First-principles data

Formula  Symmetry  Method  Result
Nb<sub>2</sub>LaRb<sub>2</sub>O<sub>7</sub>  Cmcm  r2SCAN  total magnetic moment per atom 0.00 μB/atom
RePb<sub>2</sub>O<sub>5</sub>  C2/m  PBEsol  ρ<sub>calc</sub> 8.97 g/cm^3
NbLi<sub>3</sub>S<sub>4</sub>  I-43m  PBE  volume per atom 19.4 A^3/atom
GaTi<sub>3</sub>B<sub>2</sub>  Pmm2  r2SCAN  ΔH<sub>f</sub> -0.74 eV per atom